{"formula": "PaNiAg4", "sg": "Cmcm", "xc": "r²SCAN", "formation enthalpy [eV per atom]": -0.1}
{"formula": "Cu2GaGe", "sg": "P21/m", "case": "no spin", "xc": "r²SCAN", "formation enthalpy [eV per atom]": 0.0}
{"formula": "N3 V1 W1", "sg": "P6_3mc, hexagonal", "xc": "r²SCAN", "formation enthalpy [eV per atom]": -0.4}
{"formula": "BeNiHfS4", "sg": "Pnma", "xc": "r2SCAN+rVV10", "formation enthalpy [eV per atom]": -1.2}
{"formula": "Mo19 O48", "sg": "P2, monoclinic", "xc": "r2SCAN+U", "formation enthalpy [eV per atom]": -1.9}
{"formula": "C14 Mg13 N28 Rh1", "sg": "P-3m1, trigonal", "xc": "PBEsol", "formation enthalpy [eV per atom]": -0.6}
{"formula": "Cd1 Fe2 Na4 O8 Sn1", "sg": "C2/m, monoclinic", "xc": "r²SCAN", "formation enthalpy [eV per atom]": -1.7}
{"formula": "O4 Tc1 Ti1", "sg": "Pnc2, orthorhombic", "xc": "r²SCAN", "formation enthalpy [eV per atom]": -2.5}